Simulation summary

| crystal | space group | system | theory | remark | electron effective mass [mₑ] | expt. |
|---|---|---|---|---|---|---|
| Sr2ZrGeO6 | Amm2 | - | LDA | - | 0.35 | - |
| SiO2 | Cc | +1% uniaxial strain along [010] | PBEsol+D3(BJ) | - | 0.70 | SiO2 (amorphous): electron mass 0.5 m_e (film, tunnelling effective mass, thermally grown thin oxide, Fowler-Nordheim tunnelling) |
| ilmenite-type LiTaO3 | R-3 | - | LDA | - | 2.84 | - |
| ScGaN2 | P3m1 | - | PBE | - | 0.27 | - |
| Sn2Zr2SSe7 | P3m1 | - | LDA | doubtful: the gap is so narrow that the bands may be inverted | 0.41 | - |
| YAl2InN4 | P2/m | - | PBE | doubtful | 0.15 | - |
| PbFCl-type SrFCl | - | - | LDA | - | 0.52 | - |
| CsKHCl | P4mm | +2.4% uniaxial strain along [001], other dimensions held | PBEsol | - | 0.87 | - |